First-principles data

r²SCAN run on Y3Sc4N7 (C2/m) finished: hole mass (harmonic mean over directions) = 0.365 m_e
r²SCAN run on ScInO3 (R32) finished: hole mass (harmonic mean over directions) = 1.420 m_e
r2SCAN+D4 run on ordered Zn0.5Hg0.5S (P-4m2) finished: hole mass (harmonic mean over directions) = 0.251 m_e
GGA-PBEsol run on Li2H2SeO5 (P21), -1.6% uniaxial strain along [001] (remark: doubtful) finished: hole mass (harmonic mean over directions) = 6.096 m_e
GGA-PBEsol run on BiSbTe3, freestanding sheet, isotropic in-plane strain of -1% finished: hole mass (harmonic mean over directions) = 0.269 m_e, energy relative to the unstrained cell = 1.522 meV/atom, mean in-plane stress, positive in tension = -0.764 N/m
GGA-PBE run on TaVO5 (P21/m) finished: hole mass (harmonic mean over directions) = 2.521 m_e
GGA-PBEsol run on Ba2SrTi3O9 (Cmmm), -1.5% equibiaxial strain in (001) (remark: doubtful) finished: hole mass (harmonic mean over directions) = 1.214 m_e
GGA-PBE run on BePbSSe (R3m) (remark: doubtful: it relaxed to a cell whose proportions differ from the given one's by over 8%) finished: hole mass (harmonic mean over directions) = 0.396 m_e
AM05 run on GeSi2N4 (Pm), -2% uniaxial strain along [001] finished: hole mass (harmonic mean over directions) = 1.176 m_e
PBE+D3 run on Ag5PS4Cl2 (Amm2), uniaxial strain ∥ [001]: +2% finished: hole mass (harmonic mean over directions) = 1.440 m_e
GGA-PBEsol run on tetragonal strontium stannate (remark: doubtful) finished: hole mass (harmonic mean over directions) = 1.910 m_e
PBE+D3(BJ) run on chalcopyrite silver aluminum telluride, (001)-plane biaxial strain: +2.25%, cell clamped out of plane finished: hole mass (harmonic mean over directions) = 0.274 m_e, energy relative to the unstrained cell = 9.881 meV/atom, mean in-plane stress, positive in tension = 2.180 GPa
GGA-PBE run on germanium nitride (Fd-3m), constrained to the Si3N4 lattice finished: hole mass (harmonic mean over directions) = 0.888 m_e
r2SCAN+rVV10 run on LiAlI4 (P-4m2) finished: hole mass (harmonic mean over directions) = 0.473 m_e
GGA-PBE run on monoclinic LiYO2, -2.4% equibiaxial strain in (001) (remark: doubtful) finished: hole mass (harmonic mean over directions) = 1.403 m_e
r2SCAN+rVV10 run on boron oxide (R-3c), +2% equibiaxial strain in (0001) (remark: doubtful) finished: hole mass (harmonic mean over directions) = 1.951 m_e